## WPb2 in P6222
DFT (LDA) results
density of states N(E) averaged over approximately EF ± 0.2 eV: 0.711 states/eV per atom

## LaAg2 in Imma, +2% (010) biaxial strain
DFT-PBEsol results
density of states N(E) averaged over approximately EF ± 0.2 eV: 0.875 states/eV per atom
E_strained − E_unstrained: 5.812 meV/atom
mean in-plane normal stress in the tension-positive convention: 2.075 GPa

## hcp La in P63/mmc, -0.8% biaxial strain in the (0001) plane
TPSS results
density of states N(E) averaged over approximately EF ± 0.2 eV: 1.916 states/eV per atom
mean Fermi velocity ⟨vF⟩: 3.524 10⁵ m/s

## HfNb3N4 in Pm-3m
r²SCAN+SOC results
density of states N(E) averaged over approximately EF ± 0.2 eV: 0.443 states/eV per atom